DFT results

r2SCAN+U gives a (041)-oriented Sr3Fe2O5 surface [No. 65] (a half layer of O termination above SrO, from the bulk band edges) an ionization potential of 3.5 eV.
r2SCAN+rVV10 with HSE06 band edges gives the Re_{Mo} defect in W2MoSe2S4 [No. 187] (in the growth that favours it most) a formation energy with Fermi level at valence band top (charge +1) of -0.42 eV and a formation energy with Fermi level at valence band top (charge 0) of 0.99 eV.
r2SCAN+rVV10 with HSE06 band edges gives the Li_{Sr} defect in SrMg2As2 [No. 164] (in the growth that favours it most) a formation energy with Fermi level at valence band top (charge 0) of 1.41 eV and a formation energy with Fermi level at valence band top (charge -1) of 1.46 eV.
DFT-r2SCAN predicts that the dilute limit of Te doping in V5Ge3 [No. 140] (remark: it replaces Ge; with a chemical potential of -0.61 eV for the replaced atom) has a heat of solution from its element of 0.58 eV.
DFT-r2SCAN predicts that a (110)-oriented GeMoO4 surface [No. 109] (a half layer of O termination above a half layer of O and GeMo) has a tensile surface stress averaged over directions of -1.5 N/m.
r2SCAN+rVV10 with HSE06 band edges gives Sc vacancy in ScI3 [R-3] (in the growth that favours it most) a formation energy with Fermi level in mid gap of 4.03 eV.
r2SCAN+rVV10 with HSE06 band edges gives the Cr_{In} defect in In3AlAs4 [No. 215] (in the growth that favours it most) a formation energy with Fermi level in mid gap of 1.46 eV.
r2SCAN+rVV10 predicts that a (100)-oriented RbCdBr3 surface [No. 62] (Br termination above Rb) has a surface energy of 0.3 J/m2.